Computed values

At the DD-r2SCAN level, S on O's site next to interstitial F in alpha-quartz SiO2 (P3221) (in its lowest form at each charge) (remark: not checked against measurements) shows an Ω_rel for q = +1 with E_F at the valence-band maximum of 24.7 Å3, a relaxation volume ΔV_rel of the +1 charge state, Fermi energy at the conduction band edge of 45.4 Å3, a change in formation energy per unit tensile biaxial strain in the (001) plane for charge state +1 with the Fermi level at the valence band maximum of -93 meV/%, a rate of change of the formation energy with uniaxial-stress tensile strain along [100], q = +1, Fermi energy at the valence band edge, lowest value over orientations of -52 meV/% and a strain coefficient of the formation energy (tension positive) for uniaxial loading along [100] with free lateral relaxation, most positive over orientations, charge +1, Fermi level at E_V of -18 meV/%.

At the r2SCAN+rVV10 level, CoCp2 adsorbed on W(110), with half a layer of O in threefold hollows (2×1) (coverage 0.88 × 10¹⁴ cm⁻², molecular state) shows a shortest non-bonded adsorbate C to surface W distance of 3.27 Å, a largest change in Co–C bond distance upon adsorption of -0.081 Å and a maximum change in C–C bond length upon adsorption of 0.022 Å.

At the PBEsol at r2SCAN's lattice level, the complex formed by substitutional N on the O site and substitutional Ga on the Sn site in rutile stannic oxide (charge +4, C1 symmetry, local vibrational mode: the 3rd highest of 4 found about its light atoms) (remark: its lab check passed, but had no case like this; may lie within the host's longitudinal optical band) shows a harmonic wavenumber ν̃ of 795 1/cm.

According to PBEsol, interstitial Fe (Fe(i)) diffusion in zincite (zinc(II) oxide) (path: the lowest for long-range travel within one plane, charge +2) (remark: a rival form or path lies close; the supercell may bias an open shell's anisotropy; not checked against measurements) has a ∂E_m/∂ε_biax in the (001) plane, tensile strain positive of 1 meV/%, a minimum strain derivative of the migration barrier over orientations, uniaxial stress along [100] (tensile strain positive) of -7 meV/% and a maximum strain derivative of the migration barrier over orientations, uniaxial stress along [100] (tensile strain positive) of 4 meV/%.

At the ωB97M-V//ωB97X-D3(BJ) level, the gas-phase dissociation PtMe2(PMe3) → PtMe2 + PMe3 (remark: not checked against measurements) shows a BDE(0 K) of 1.75 eV.

According to HSE06-D3(BJ)//r2SCAN+rVV10, the etch reaction 1/2 Y2O3(s) + 3 HCl(g) + PEt3(g) → YCl3(PEt3)(g) + 1.5 H2O(g) of bulk Y2O3 (Ia-3) (remark: only r2SCAN+rVV10 has a lab check's verdict) has a ΔE_rxn per atom removed (overall reaction) of -0.45 eV.

According to r2SCAN with HSE06 band edges, Mo at an interstitial site in ordered Ga0.875Al0.125As (No. 216) (ordered alloy, under the most favorable growth conditions for the defect, Δμ_Mo = -0.13 eV relative to the elemental phase) (remark: a lower state may be missing; an unsure finite-size correction; not checked against measurements) has an E_f(q = +3, E_F = E_VBM) of 2.68 eV.

According to DD-r2SCAN, the complex formed by substitutional Ga on the Hf site and substitutional C on the O site in ordered Hf0.5Zr0.5O2 (No. 7) (atomically ordered alloy, global-minimum geometry for each charge state q) (remark: its two charges lie on unlike sites or axes; not checked against measurements) has a (+/3+) charge transition level above the VBM of 3.34 eV, a pressure derivative of the (+3/+1) level position above the valence-band maximum of -13 meV/GPa and a pressure coefficient of E_C − ε(+3/+1) of 26 meV/GPa.

According to rev-vdW-DF2, CH3CCHC(CH3)O* → CH3CCHCCH3* + O*, Al/Cu-terminated θ-CuAl2(101) (remark: the surface itself rearranges) has a r(C···O) of the scissile bond in the transition structure of 2.14 Å, a ν_imag of the transition state (magnitude, slab frozen) of 183 1/cm, a net Bader charge of the adsorbate at the transition state of -2.16 e and a zero-point energy correction to the forward activation energy of -0.06 eV.

According to HSE06, Ti at an interstitial site in zinc-blende ZnS (remark: a lower state may be missing; less sure for a partly filled d or f shell; the host's gap may be too narrow; this method missed its lab check) has a (2+/3+) charge transition level above the VBM of 0.49 eV, a (2+/3+) charge transition level below the CBM of 2.89 eV, a (+/2+) charge transition level above the VBM of 1.96 eV and a (+/2+) charge transition level below the CBM of 1.41 eV.

According to LAK on r2SCAN geometries, an O atom (bonded to 2 Ga and 1 Zn; 2.74 Å from the defect) at interstitial H (charge +1; as a hydroxyl; nearest metals Ga at 2.4 Å, Zn at 2.4 Å, Ga at 3.0 Å, Zn at 3.1 Å and Zn at 3.5 Å) in amorphous gallium zinc oxide with an atomic Ga:Zn ratio of 1:1 (remark: such values missed their lab check; a learned potential made the glass) has a ¹⁷O quadrupole coupling C_Q (eQV_zz/h) of 3.31 MHz.

At the r2SCAN level, hafnium (No. 194) (tensile loading in the [2-1-10] direction, uniaxial stress state) shows a spacing of the Hf-Hf neighbours stretched most by the load at 0% strain in tension of 3.194 Å, a spacing of the Hf-Hf neighbours stretched most by the load at 1% strain in tension of 3.226 Å, a spacing of the Hf-Hf neighbours stretched most by the load at 2.5% strain in tension of 3.274 Å, a spacing of the Hf-Hf neighbours stretched most by the load at 5% strain in tension of 3.354 Å, a spacing of the Hf-Hf neighbours stretched most by the load at 6.2% strain in tension of 3.394 Å and a spacing of the Hf-Hf neighbours stretched most by the load at 6.9% strain in tension of 3.416 Å.

At the LAK on r2SCAN geometries level, a Zn atom (bonded to 4 O; 3.65 Å from the defect) at an O vacancy with one H 2.4 Å away (charge -1; as H on metal; the missing O was bonded to 2 Ga and 1 Zn; the metals nearest to the vacant site are Zn at 1.4 Å, Ga at 1.4 Å, Ga at 2.0 Å, Zn at 3.4 Å and Zn at 3.7 Å) in amorphous InGaZnO4 (cooled at 3 K/ps) (remark: such values missed their lab check; a learned potential made the glass; it may ionize in a larger cell; metals trap two of the electrons, and in HSE06 such forms are almost never as stable as charge +1) shows a ⁶⁷Zn C_Q of 28.1 MHz.

At the PBEsol at r2SCAN's lattice level, the complex formed by substitutional O on the P site and substitutional O on the P site in zinc-blende gallium(III) phosphide (No. 216) (charge -2, C1 symmetry, local vibrational mode: the 3rd highest of 5, shared by the defect's O and O) (remark: the cell may be too small) shows a harmonic vibrational frequency (64-site supercell, single k-point) of 445 1/cm.

At the RPBE on rescaled rev-vdW-DF2 geometries level, one silver atom incorporated on the scandium sublattice in the outermost plane of the scandium-terminated (010) face of ScSi (lattice constants c < a < b) (remark: the same calculation in rev-vdW-DF2 missed its lab check on pure metals) shows an E_f(Ag_Sc) with respect to solid Ag and Sc of 1.74 eV and a ΔE_seg (this site minus the equivalent site at 4.8 Å depth) of -0.66 eV.

At the r2SCAN molecular dynamics level, the recoil ejection of Cl from the surface of (0001)-oriented ruthenium with 15.9 × 10¹⁴ chlorine atoms/cm² added to its bare surface (T = 0 K, cell area A = 0.76 nm², E_recoil = 3.496 eV, outward and ⊥ surface, outermost Cl bound to 1 surface Ru, single trajectory) shows a maximum attractive force on the departing Cl atom of 1.96 eV/Å, a height gained by the chlorine atom at the force maximum of 0.84 Å, an outgoing angle θ_out measured from the normal as the Cl gets clear of the surface of 52 deg, a lateral kinetic energy of the Cl atom as it clears the surface of 0.31 eV, a kinetic energy in the slab upon escape of the chlorine atom of 0.32 eV and a maximum slab-atom displacement d_max as the Cl clears the surface of 1.07 Å.